Simulation summary

α-cristobalite SiO2(101) with 4.9 single silanols per nm², reaction Zr-O-H* + LaCp3 → Zr-O-La(C5H5)2* + CpH (next cycle's ligand exchange; following O-H* + ZrCl4 → O-ZrCl3* + HCl and then O-ZrCl3* + H2O → O-ZrCl2(OH)* + HCl and then O-ZrCl2(OH)* + H2O → O-ZrCl(OH)2* + HCl and then O-ZrCl(OH)2* + H2O → O-Zr(OH)3* + HCl; the grafted Zr is bonded to one O and one OH of the surface), 1.63 nm² cell; RPBE//r2SCAN+rVV10 (remark: not checked against measurements); reactant Ead (negative for exothermic adsorption): 0.21 eV; reaction energy after byproduct desorption, relative to the separated reactants: 0.18 eV; reaction energy from separated reactants to separated products at the most favorable site found: -0.37 eV; ΔE (separated reactants → adsorbed products, before desorption): 0.03 eV; ΔE_des (gaseous product): 0.15 eV
Si0.5Ge0.5(100), with OH on each dimer's Si and H on its Ge, on alternate sides of the row, O atom (in C5H2F6O2; bonded to C, and to Si of the surface; accepting an H bond from O) of reacted hexafluoroacetylacetone (enol) (inserted into a surface Ge-Si bond), coverage 0.82 per nm²; PBEsol ΔSCF on r2SCAN+rVV10 geometries (remark: not checked against measurements; one random arrangement of the alloy; other products may be lower); O 1s binding energy shift with respect to O bonded to C in Hhfac vapor: -2.24 eV
Si(110) surface with each topmost Si atom bonded to one H atom, etch step F2(g) → F (on the site's neighbour Si) + F (on the site's own Si), with the surface's Si-Si parted (the first reaction of F2 near the Si-Si back bond of (*Si)(*SiH)SiF2; once the site has reacted with 1 HF), 1.25 nm² slab model; HSE06-D3(BJ)//r2SCAN+rVV10 with a CCSD(T) cluster correction (remark: not checked against measurements); reaction energy ΔEr (product relative to isolated reactants): -7.66 eV
Mg diffusion along the (10-11)[1-210] symmetric tilt grain boundary in hcp Ru; DFT-PBEsol (remark: the same calculation in r2SCAN missed its lab check); Em of the substitutional Mg–Ru vacancy pair along [1-210]: 2.10 eV; Em of the substitutional Mg–Ru vacancy pair along [10-1-2]: 2.77 eV
homogeneous gas reaction in which TiH2Cl2 and BH3 swap ligands to yield TiH3Cl and BH2Cl; collision-limit rate theory on ωB97M-V//ωB97X-D3(BJ) (remark: not checked against measurements; no saddle was found, and the real rate may be far lower; the pair may be trapped as a complex); log10 P_rxn per collision (upper limit, 100 °C, high-P limit): -14.2; log10 P_rxn per collision (upper limit, 200 °C, high-P limit): -11.1; log10 P_rxn per collision (upper limit, 300 °C, high-P limit): -9.1; log10 P_rxn per collision (upper limit, 400 °C, high-P limit): -7.7
GaSb [F-43m], Si on Ga's site at the Sb core of the 90° Shockley partial, Burgers vector 1/6⟨112⟩, line along ⟨110⟩, glide plane (111), core structure: glide set, with the double-period reconstruction, one defect per 17.3 Å of line; HSE06 on r2SCAN geometries (remark: not checked against measurements; an electronic state is unsure); thermodynamically stable defect charge state at the core, midgap Fermi level: -1 e; lowest-formation-energy charge state in the bulk crystal, EF at midgap: 1 e
clean TiC(100) surface, ordered monolayer of the carboxylic acid C9H18O2 (R-COOH → RCOO* + ½ H2, R = octyl), molecular coverage 4.29 nm⁻², 2 per periodic cell; optB88-vdW on rev-vdW-DF2 geometries (remark: not checked against measurements; noisy by about 0.05 eV); Φ_bare: 4.70 eV
a-InZnO (In:Zn = 2:1), In atom (neighbours O at 2.04, 2.05, 2.10, 2.13 and 2.22 Å; nearest metal In at 3.12 Å), quenched sample no. 8, free of defects; HSE06 ΔSCF on r2SCAN geometries (remark: not checked against measurements; a learned potential made the glass); In 3d core-level shift (CLS) from the mean In binding energy in the pristine film: 0.35 eV